r2SCAN meta-GGA predicts that one F atom replacing one O atom in amorphous In-Zn oxide (In:Zn atomic ratio 1:1) (O site originally coordinated by three Zn at 1.92, 1.96 and 2.04 Å and one In at 2.21 Å) (remark: a learned potential made the glass; not checked against measurements; one site in one model; includes a lasting rearrangement of the glass) has a Fermi level, counted upwards from the conduction band minimum, at which the ion takes two electrons and parts into a neutral O vacancy and a distant ion (charge +1) of 1.06 eV.